First-principles data

r²SCAN run on Ga2Fe5Si (P4/mmm, tetragonal), (112) face finished: surface energy γ = 1.55 J/m2
r²SCAN run on Pb3Hg8 (P-1, triclinic), (011) face (remark: perhaps lowered by a distortion) finished: surface energy γ = 0.31 J/m2